Compound & Space group & Case & Method & Result & measured \\
\hline
Zn$_{3}$Mo & P4/mmm, no. 123 & in the TaZn$_{3}$ lattice & r2SCAN & DOS within ~0.2 eV of E$_{F}$ 0.685 states/eV per atom; mean Fermi speed 3.779 10⁵ m/s; ab-plane unscreened plasma frequency 5.043 eV; orientation-averaged ρλ product 10.59 10⁻¹⁶ Ω m²; ab-plane ρ × λ 10.38 10⁻¹⁶ Ω m²; ρ$_{0}$ × λ (∥ c) 11.05 10⁻¹⁶ Ω m² & - \\
Ni$_{3}$Nb & Fmmm, no. 69 & - & r2SCAN & DOS within ~0.4 eV of E$_{F}$ 0.489 states/eV per atom; highest Γ-point phonon frequency of the simulation cell 261.8 1/cm & - \\
Y$_{3}$SiC & Pm$\bar{3}$m, no. 221 & - & r2SCAN & bulk modulus 90 GPa & - \\
MgO & P42/mnm & - & DD-PBE0 & computed minimum vertical band gap 6.711 eV & MgO (rock salt, Fm-3m): band gap 7.7 eV \\
CuLaSi & I$\bar{4}$m2, no. 119 & - & MACE-MPA-0 (machine-learned potential) & heat of formation -0.60 eV/atom & - \\
Zr$_{3}$SiO & Cmcm, no. 63 & - & MACE-MPA-0 (machine-learned potential) & average volume per atom 16.7 Å3/atom & - \\
Nb2Au & I4/mcm & - & r²SCAN+SOC & DOS within ~0.2 eV of E$_{F}$ 0.902 states/eV per atom & - \\
Cu$_{2}$CdO$_{3}$ & Pmmn, no. 59 & - & PBEsol+DMFT & computed VBM–CBM gap 1.73 eV & - \\